Simulation summary

Within r²SCAN+rVV10, the etch step (*Ge)GeF3 + HF(g) + H2O(g) → *GeH + GeF4(g) + H2O(g) (HF breaking the last Ge-Ge back bond, with H2O as the proton's relay; once the site has reacted with 2 HF) on (100) germanium with a 2×1 dimer reconstruction and every dimer atom singly H-terminated (1.28 nm² surface cell) (remark: its k-points omit Γ, so the gap may be too wide; may include the relief of strain in an etched pit) is found to have a vacuum-referenced energy of the slab's highest occupied state after reaction and desorption of any volatile product of -4.94 eV and a position of the slab's lowest empty electronic level after the step and loss of any gaseous product (vacuum level set to zero) of -3.44 eV.
The etch step (*O)3SiF + NH3(g) → (*O)2SiF(NH2) + *OH (NH3 breaking the Si-O back bond) on α-cristobalite SiO2(101) with 4.9 single silanols per nm² (1.63 nm² cell) was studied in transition-state theory on rev-vdW-DF2//r²SCAN+rVV10 (remark: r2SCAN+rVV10 missed its lab check on barriers; a higher saddle may lie on the way), where its log10 of the reaction rate per free site in s⁻¹ from the gas phase at 1 Torr and 250 °C equals -7.1, its log10 of the reaction rate per free site in s⁻¹ from the gas phase at 1 Torr and 600 °C equals -3.4, its base-10 logarithm of the first-order rate constant in s⁻¹ for reaction of the adsorbed reactant at 25 °C equals -15.9, its base-10 logarithm of the first-order rate constant in s⁻¹ for reaction of the adsorbed reactant at 250 °C equals -4.0 and its base-10 logarithm of the first-order rate constant in s⁻¹ for reaction of the adsorbed reactant at 600 °C equals 2.3.
The point defect Ti_Hf in baddeleyite-type hafnium dioxide (charge -1, spin 1/2, about C1 symmetry, nucleus: O with 1 Ti at 2.03 Å and 2 Hf at 2.03 to 2.09 Å, 2.03 Å from the atom with the most spin) was studied in PBEsol on HSE06 geometries, where its isotropic hyperfine interaction with the oxygen-17 nucleus equals 4.96 MHz, its ¹⁷O anisotropic HFCC A_aniso (A∥ = A_iso + 2A_aniso) equals -1.86 MHz, its ¹⁷O C_Q equals -1.08 MHz and its net unpaired spin inside the atomic Voronoi polyhedron equals 0.015 electrons.
Within r²SCAN with HSE06 band edges, Cu on Zr's site in ZrO2 [P42/nmc] (remark: less sure for a partly filled d or f shell; the host's gap may be too narrow; this method missed its lab check) is found to have a (-/2-) level relative to the valence band maximum of 2.01 eV, a (-/2-) level's depth below the conduction band minimum of 3.70 eV, a (2-/3-) level relative to the valence band maximum of 3.71 eV and a (2-/3-) level's depth below the conduction band minimum of 2.00 eV.